First-principles data

optB86b-vdW run on two parallel MoSi2N4 layers sliding from AbBcBbA BcCaCcB to AbBcBbA CaAbAaC registry, at 1 GPa vertical pressure, sites listed from the bottom up, capitals for anions (remark: not checked against measurements) finished: formation energy of a shear domain wall within the FK model = 1.742 eV/nm, γ_DW (tensile, Frenkel-Kontorova) = 2.921 eV/nm, tensile domain wall thickness in the FK model = 10.66 nm
DFT-LDA run on a bilayer of MoSSe (Se-Mo-S from the bottom) on MoSSe (S-Mo-Se from the bottom) sliding from AbA BcB to AbA CaC stacking, at +4% biaxial strain, sites lettered from the bottom, anions in capitals (remark: not checked against measurements) finished: formation energy of a shear domain wall within the FK model = 0.966 eV/nm, γ_DW (tensile, Frenkel-Kontorova) = 1.563 eV/nm, tensile domain wall thickness in the FK model = 4.94 nm